rVV10 gives orthorhombic La2SeO5 in Aem2 a volume per atom of 17.0 Å3/atom.
PET-MAD-S 1.6 (machine-learned potential) gives monoclinic Pb3ZrTi2O9 (lead zirconium titanium oxide) in Pm a volume per atom of 13.5 Å3/atom.